[r2SCAN] Mg2Au2Sn [P4/mbm]: electrons per atom (filled shells, Au 5d) = 9.8, band centre from the Fermi level (filled shells, Au 5d) = -5.17 eV, electrons per atom (filled shells, Sn 5s) = 1.7, band centre from the Fermi level (filled shells, Sn 5s) = -7.19 eV, electrons per atom (filled shells, Sn 5p) = 3.2, band centre from the Fermi level (filled shells, Sn 5p) = -3.20 eV
[r2SCAN] BaCaCoN2 [C2/m]: hole mass (along b) = 2.6 m_e, hole mass (at 11° from the normal to the bc plane) = 4.5 m_e, hole mass (at 11° from c) = 5.2 m_e
[r2SCAN] RbSrRuO3 [C2/m]: hole mass (along c) = 0.42 m_e, hole mass (along b) = 6.1 m_e
[r2SCAN] NiPtGa [Pnma]: volume = 13.2 Å³ per atom
[r2SCAN] Sc2RhAu6 [C2/m]: permittivity at 633 nm (ε1) = 3.4, permittivity at 633 nm (ε2) = 23
[r2SCAN] Ta4Rh5Ga [Pmmm]: states at the Fermi level = 0.68 per eV per atom
[r2SCAN] LaCoIn2 [Cmcm]: quadrupole coupling size (Co) = 107 MHz, highest NQR line (Co) = 22.9 MHz, field gradient Vzz (In) = 6.77 ×10²¹ V/m², field gradient's asymmetry (In) = 0.48, quadrupole coupling size (In) = 126 MHz, highest NQR line (In) = 20.7 MHz
[r2SCAN] RbReF8 [P4/nmm]: quadrupole coupling size (Re) = 1107 MHz, highest NQR line (Re) = 332 MHz